Calculations on Ti occupying Sc sites at the coincidence-lattice interface of Al$_3$Sc(111) against N-terminated TiN(111) (one solute atom per 0.87 nm², with TiN strained -3.4% and -3.4% to fit a 1:4 surface-cell match at 0° rotation) with RPBE (remark: the same calculation in r2SCAN missed its lab check; an idealized interface, with no sites tried inside the TiN; the conductor would break within itself first) yield a Rice-Wang change in cleavage work per impurity atom (negative when embrittling), impurity left on the Al$_3$Sc side of the cleaved interface of -0.19 eV.
With PBEsol, we obtain for palladium at the Σ13 (510)[001] symmetric tilt boundary of face-centered cubic Cu (Γ = 1/0.98 atoms/nm²) (remark: only its sign in r2SCAN was checked against measurements) a solute-induced change in the work of separation per solute atom in the Rice-Wang model, lowest-energy site on either fracture surface (negative = embrittling) of 0.38 eV.
Calculations on Ti-for-Ni substitution at the NiAl(110)‖bilayer-graphene coincidence interface (area per solute 1.04 nm², commensurate at 9:20 surface cells, twist angle of 30°, in-plane strains of 0.8% and -1.2% in the graphene) with rev-vdW-DF2 (remark: the same calculation in r2SCAN missed its lab check; an idealized interface, with no sites tried inside the graphene) yield a Rice-Wang change in cleavage work per impurity atom (negative when embrittling), impurity left on the NiAl side of the cleaved interface of 0.55 eV.
Calculations on Mo at the Cu(111)/TiN(111) coincidence interface with Ti-terminated TiN (one solute atom per 0.66 nm², with TiN strained -2.4% and -2.4% to fit a 4:3 surface-cell match at 30° rotation) with r²SCAN (remark: this method missed its lab check; an idealized interface, with no sites tried inside the TiN; the conductor would break within itself first) yield a Rice-Wang change in cleavage work per impurity atom (negative when embrittling), impurity left on the TiN side of the cleaved interface of 1.04 eV and a shift in the work of separation per unit interface area due to segregation, for cleavage leaving the solute on TiN of 0.25 J/m2.
Calculations on As on a Si site at the Si-terminated NiSi$_2$(111)/N-terminated TiN(111) coincidence interface (one solute atom per 0.88 nm², with TiN strained -2.8% and -2.8% to fit a 7:12 surface-cell match at 10.9° rotation) with r²SCAN (remark: this method missed its lab check; an idealized interface, with no sites tried inside the TiN; the conductor would break within itself first; the fracture surfaces are metastable) yield a Rice-Wang change in cleavage work per impurity atom (negative when embrittling), impurity left on the NiSi$_2$ side of the cleaved interface of -1.41 eV and a shift in the work of separation per unit interface area due to segregation, for cleavage leaving the solute on NiSi$_2$ of -0.26 J/m2.
Calculations on Si substituting for Al at the coincidence interface of Al-terminated θ-CuAl2(001) with Ti(0001) (1 solute per 1.08 nm², 3:15 surface unit cell match, twist angle 15°, Ti strain 0.1% and -3.6%) with RPBE (remark: the same calculation in r2SCAN missed its lab check; an idealized interface, with no sites tried inside the Ti; the partner has distorted; may depend strongly on the coverage; the interface was relaxed in a higher electronic state; the fracture surfaces are metastable; the conductor would break within itself first) yield a Rice-Wang change in cleavage work per impurity atom (negative when embrittling), impurity left on the CuAl$_2$ side of the cleaved interface of 0.48 eV.
With RPBE+D4, we obtain for the Rh(111)/double-layer graphene coincidence interface containing Ni (area per solute 0.81 nm², commensurate at 13:16 surface cells, twist angle of 13.9°, in-plane strains of -1.6% and -1.6% in the graphene) (remark: the same calculation in r2SCAN missed its lab check; an idealized interface, with no sites tried inside the graphene; its dispersion energy is unsure; its electronic state is unsure) a Rice-Wang change in work of separation per solute atom, solute on the Rh fracture surface (negative if embrittling) of -0.04 eV.
With PBEsol, we obtain for Ru impurity at the Σ9 (221)[1$\bar{1}$0] symmetric tilt grain boundary in face-centered cubic Ir (Γ = 1/0.89 atoms/nm²) (remark: only its sign in r2SCAN was checked against measurements) a solute-induced change in the work of separation per solute atom in the Rice-Wang model, lowest-energy site on either fracture surface (negative = embrittling) of -0.07 eV.
With r²SCAN, we obtain for Zn at the coincidence interface of Mo(110) with Si-terminated 3C-SiC(111) (one solute atom per 0.84 nm², matched at 6:5 surface cells, rotated by 19.5°, SiC strained by 2.3% and 0.2%) (remark: this method missed its lab check; an idealized interface, with no sites tried inside the SiC) a Rice-Wang change in work of separation per solute atom, solute on the Mo fracture surface (negative if embrittling) of -1.22 eV and a work of separation with solute minus that without, per area (solute on the Mo side of the fracture) of -0.23 J/m2.
Calculations on Mo on Si sites at the (211) twin boundary in C11b WSi$_2$ (Γ = 1/0.85 atoms/nm²) with r²SCAN (remark: not checked against measurements) yield a Δ(2γ_int) per solute atom in the Rice-Wang model, solute in the as-cleaved position (negative = embrittling) of 0.59 eV, a ΔW$_{sep}$ (solute at its as-cleaved surface site) of 0.11 J/m2 and a free-surface segregation energy ΔE$_{seg}$^FS in WSi$_2$, relative to the solute on a substitutional bulk site, with the solute where cleavage leaves it (negative = segregation favored) of -2.67 eV.
With r²SCAN, we obtain for substitutional Zr on the Al sublattice at the (211) twin boundary in θ-CuAl$_2$ (Γ = 1/0.74 atoms/nm²) (remark: not checked against measurements) a solute-induced change in the work of separation per solute atom in the Rice-Wang model, lowest-energy site on either fracture surface (negative = embrittling) of 0.31 eV, a change in ideal work of separation per area, solute in its most stable free-surface site on either side of 0.07 J/m2 and a free-surface segregation energy ΔE$_{seg}$^FS in CuAl$_2$, relative to the solute on a substitutional bulk site, for the most stable site on either fracture surface (negative = segregation favored) of -0.08 eV.
With PBEsol, we obtain for the Ti-decorated coherent Rh(111)/Ru(0001) interface (1 solute per 0.75 nm², 1:1 surface unit cell match, twist angle 0°, Ru strain -0.6% and -0.6%) (remark: the same calculation in r2SCAN missed its lab check; an idealized interface, with no sites tried inside the Ru; the conductor would break within itself first) a Rice-Wang change in work of separation per solute atom, solute on the Ru fracture surface (negative if embrittling) of 1.63 eV.
With RPBE, we obtain for interfacial Ag at coincident Ru(0001)/low-quartz SiO$_2$(0001) (O-terminated) (one solute atom per 0.82 nm², with SiO$_2$ strained -0.9% and -0.9% to fit a 13:4 surface-cell match at 13.9° rotation) (remark: the same calculation in r2SCAN missed its lab check; an idealized interface, with no sites tried inside the SiO2; the fracture surfaces are metastable; the bare oxygen-rich face may have a lower form) a Rice-Wang change in work of separation per solute atom, solute on the Ru fracture surface (negative if embrittling) of -0.57 eV.
Calculations on F segregated to the coincidence interface between Ru(0001) and Si-terminated 3C-SiC(111) (one solute atom per 0.76 nm², with SiC strained 1.4% and 1.4% to fit a 4:3 surface-cell match at 30° rotation) with r²SCAN (remark: this method missed its lab check; an idealized interface, with no sites tried inside the SiC) yield a Rice-Wang change in work of separation per solute atom, solute on the Ru fracture surface (negative if embrittling) of -2.00 eV and a work of separation with solute minus that without, per area (solute on the Ru side of the fracture) of -0.42 J/m2.
Calculations on C at the coincidence interface of Mo(110) with O-terminated α-quartz SiO2(0001) (one solute atom per 1.19 nm², matched at 17:6 surface cells, rotated by 4.7°, SiO2 strained by -0.9% and -4.3%) with r²SCAN (remark: this method missed its lab check; an idealized interface, with no sites tried inside the SiO2; the partner has distorted; the conductor would break within itself first; the fracture surfaces are metastable; the bare oxygen-rich face may have a lower form) yield a Rice-Wang change in work of separation per solute atom, solute on the Mo fracture surface (negative if embrittling) of -0.36 eV.
Calculations on Ni at the coincidence interface of Cu(111) with two sheets of graphene (one solute atom per 0.66 nm², matched at 12:13 surface cells, rotated by 16.1°, graphene strained by -1.5% and -1.5%) with RPBE+D4 (remark: the same calculation in r2SCAN missed its lab check; an idealized interface, with no sites tried inside the graphene) yield a segregation-induced change in the ideal work of separation per solute atom left on the graphene side (Rice-Wang, negative = embrittling) of 4.05 eV.